Calculated properties

tetragonal CrPt<sub>5</sub>P (P4/mmm), neutral V<sub>Cr</sub> center, 28-atom cell, from the pure elements / N12 (remark: doubtful: it includes the strain energy of another functional's geometry) / defect formation enthalpy ΔH<sub>f</sub>: 1.46 eV
trigonal Pb<sub>2</sub>CdSe<sub>2</sub>Te (P-3m1), neutral Cd<sub>Pb</sub> center, 24-atom cell, from the pure elements / HSE (remark: doubtful: it includes the strain energy of another functional's geometry) / defect formation enthalpy ΔH<sub>f</sub>: 0.16 eV
orthorhombic In<sub>4</sub>NPAs<sub>2</sub> (Pmm2), neutral P<sub>As</sub> center, 32-atom cell, from the pure elements / r²SCAN / defect formation enthalpy ΔH<sub>f</sub>: -0.05 eV
Cs2BrClF2 (I4mm), neutral Cs vacancy (site 2 of 2), 30-atom cell, from the pure elements / SevenNet-l3i5+D3(BJ) (machine-learned potential) / defect formation enthalpy ΔH<sub>f</sub>: 4.57 eV
trigonal Cu<sub>8</sub>In<sub>3</sub>Sn (P3m1), neutral V<sub>In</sub> center (next to 12 Cu, 1 In and 3 Sn), 36-atom cell, from the pure elements / r²SCAN+D3(BJ)-ATM / defect formation enthalpy ΔH<sub>f</sub>: 0.32 eV
tetragonal Sr<sub>2</sub>AgCu<sub>3</sub>P<sub>4</sub> (P-4m2), neutral V<sub>Cu</sub> center (4-fold site), 30-atom cell, from the pure elements / r²SCAN+SOC (remark: doubtful: it includes the strain energy of another functional's geometry) / defect formation enthalpy ΔH<sub>f</sub>: 0.61 eV
tetragonal InGa<sub>2</sub>As<sub>3</sub> (P-4m2), neutral In<sub>Ga</sub> center (site 2 of 3), 24-atom cell, from the pure elements / PBEsol+D3 (remark: doubtful: it includes the strain energy of another functional's geometry) / defect formation enthalpy ΔH<sub>f</sub>: 0.27 eV
tetragonal Ni<sub>4</sub>AuAl<sub>3</sub> (P4/mmm), neutral Ni<sub>Al</sub> center (site 3 of 3), 32-atom cell, from the pure elements / HSE (remark: doubtful: it includes the strain energy of another functional's geometry) / defect formation enthalpy ΔH<sub>f</sub>: 1.67 eV
monoclinic Pb<sub>3</sub>Cd<sub>3</sub>S<sub>4</sub>Se<sub>2</sub> (Cm), neutral V<sub>Pb</sub> center (site 1 of 3), 36-atom cell, from the pure elements / r²SCAN / defect formation enthalpy ΔH<sub>f</sub>: 2.54 eV
tetragonal K<sub>2</sub>PdF<sub>4</sub> (P4/mmm), neutral V<sub>Pd</sub> center, 28-atom cell, from the pure elements / r²SCAN / defect formation enthalpy ΔH<sub>f</sub>: 4.36 eV
monoclinic BaLaAuTe<sub>3</sub> (P2<sub>1</sub>/m), neutral Ba<sub>La</sub> center, 24-atom cell, from the pure elements / r²SCAN (remark: doubtful: it includes the strain energy of another functional's geometry) / defect formation enthalpy ΔH<sub>f</sub>: 1.34 eV
trigonal TaMoS<sub>3</sub>Se (P-3m1), neutral V<sub>Se</sub> center, 36-atom cell, from the pure elements / r²SCAN+SOC (remark: doubtful: it includes the strain energy of another functional's geometry) / defect formation enthalpy ΔH<sub>f</sub>: 2.22 eV